Simulation summary

(100)-oriented cubic SrCu2Ni2F12 surface (Pn-3) by r2SCAN+U => surface energy γ 0.63 J m-2
hexagonal MgV2S3 (P63/mmc) by r2SCAN meta-GGA => maximum atomic magnetic moment μ_max 2.30 μB, J_s 0.00 T, magnetic energy difference ΔE = E_other − E_FM (lowest-energy other order) -232 meV per magnetic atom
tetragonal Ca5Pd3N5 (P4/mmm) by r2SCAN meta-GGA => shear modulus μ 52 GPa, modulus of elasticity 131 GPa
CuGaAlPN4 (Pc) by r2SCAN meta-GGA => bulk modulus B_0 209 GPa
cubic Zr2FePd (Fm-3m) by r2SCAN meta-GGA (remark: the magnetic order is undecided) => maximum atomic magnetic moment μ_max 2.10 μB, J_s 0.11 T, magnitude of the spin polarisation of the Fermi-level density of states 28 %, magnetic energy difference ΔE = E_other − E_FM (lowest-energy other order) 2 meV per magnetic atom
(011)-oriented orthorhombic CsNdHgTe3 surface (Cmcm) by r2SCAN+rVV10 => surface energy γ 0.38 J m-2
orthorhombic LiZrON (Cmcm) by r2SCAN+rVV10 => shear modulus μ 61 GPa, modulus of elasticity 159 GPa
pyrite-type OsTe2, compare: structure by LDA against the same structure relaxed again => total energy in the local density approximation minus that of the lower structure in the attempt's report -5 meV per atom
triclinic ZrWS5 (P1) by r2SCAN+rVV10 => formation energy from the elements -1.19 eV per atom
triclinic Al3NTe3 (P1) by r2SCAN+rVV10 => theoretical E_g (direct) 0.94 eV
monoclinic Ru2Cu3 (C2/m) by r2SCAN meta-GGA => ρ_calc 10.61 g/cc, formation energy with respect to competing phases 32 meV per atom, cohesive energy 4.82 eV per atom, density of states at the Fermi level 0.51 per eV per atom
orthorhombic Mn2Ni (Immm) by r2SCAN meta-GGA => cell volume per atom 13.1 Å3/atom
trigonal NbVS3 (P-3) by r2SCAN+rVV10 => ρ_calc 4.60 g/cc, formation energy with respect to competing phases 6 meV per atom, cohesive energy 5.55 eV per atom, density of states at the Fermi level 0.13 per eV per atom
orthorhombic Ba2FeCrO5 (Ima2) by r2SCAN+U => ρ_calc 5.47 g/cc, formation energy with respect to competing phases -17 meV per atom
trigonal In2Ge2Te5 (P-31m) by r2SCAN+rVV10 => ρ_calc 5.95 g/cc, formation energy with respect to competing phases 43 meV per atom, cohesive energy 3.11 eV per atom, density of states at the Fermi level 0.04 per eV per atom
orthorhombic Ni5PdO8 (Pmmm) by r2SCAN meta-GGA => ρ_calc 6.17 g/cc, formation energy with respect to competing phases 43 meV per atom, cohesive energy 4.57 eV per atom
MnPt2AsF3 (Imma) by r2SCAN+rVV10 => formation energy from the elements -1.71 eV per atom
tetragonal Ba2Mn2Co4Ni4Be3Si3As4 (I4/mmm) by r2SCAN meta-GGA => cell volume per atom 14.6 Å3/atom
monoclinic MgInF5 (C2/c) by r2SCAN meta-GGA => ρ_calc 4.25 g/cc, formation energy with respect to competing phases 21 meV per atom, cohesive energy 4.44 eV per atom
tetragonal NiBe2 (I4/mmm) by r2SCAN meta-GGA (remark: the magnetic order is undecided) => maximum atomic magnetic moment μ_max 0.38 μB, J_s 0.17 T, magnitude of the spin polarisation of the Fermi-level density of states 7 %, magnetic energy difference ΔE = E_other − E_FM (lowest-energy other order) 5 meV per magnetic atom
LiCuBeSiO4 (I-4) by r2SCAN+rVV10 => net magnetization 0.00 Bohr magnetons per atom
tetragonal Fe2HfSe4 (P4122) by r2SCAN+rVV10 => maximum atomic magnetic moment μ_max 3.36 μB, J_s 0.00 T, magnetic energy difference ΔE = E_other − E_FM (lowest-energy other order) -107 meV per magnetic atom
orthorhombic ScAlSe3 (Cmc21) by r2SCAN+rVV10 => ρ_calc 4.12 g/cc, cohesive energy 4.69 eV per atom
orthorhombic Hf2Si (Fddd) by r2SCAN meta-GGA => bulk modulus B_0 147 GPa
tetragonal NaCoH4 (P4/mmm) by HSE06 hybrid DFT => theoretical band gap E_g 0.49 eV
orthorhombic Li4Mn4CN2S (Pnc2) by r2SCAN meta-GGA => maximum atomic magnetic moment μ_max 2.96 μB, J_s 0.00 T, magnetic energy difference ΔE = E_other − E_FM (lowest-energy other order) -159 meV per magnetic atom
CuSnO3 (Cc) by r2SCAN+U => formation energy from the elements -1.41 eV per atom
LiBH4 (P-421m) by r2SCAN meta-GGA => cell volume per atom 8.7 Å3/atom
triclinic Sn2SbO6 (P-1) by r2SCAN+rVV10 => cell volume per atom 12.3 Å3/atom
MgVO2 (Fd-3m) by r2SCAN+U => maximum atomic magnetic moment μ_max 2.19 μB, J_s 0.00 T, magnetic energy difference ΔE = E_other − E_FM (lowest-energy other order) -241 meV per magnetic atom
orthorhombic Pd2S (Pbam) by r2SCAN+rVV10 => ρ_calc 8.28 g/cc, formation energy with respect to competing phases 49 meV per atom, cohesive energy 4.28 eV per atom, density of states at the Fermi level 0.22 per eV per atom
rhombohedral Fe3Co4 (R-3) by r2SCAN meta-GGA => maximum atomic magnetic moment μ_max 3.06 μB, J_s 2.40 T, magnitude of the spin polarisation of the Fermi-level density of states 55 %, magnetic energy difference ΔE = E_other − E_FM (lowest-energy other order) 77 meV per magnetic atom